Computed values

r²SCAN+rVV10 predicts that the ligand transfer F* + Hhfac → hfac* + HF, which hands hfac to a top Ga atom (originally bonded to 5 F) on fivefold site of GaF3(01-12) (2.01 nm² cell) (remark: this method missed its lab check on barriers; a lower path may exist) has an activation barrier (from the adsorbed state) of 1.65 eV, a transition-state energy (relative to the separated reactants) of -0.08 eV and a reverse barrier (from the adsorbed products) of 1.17 eV.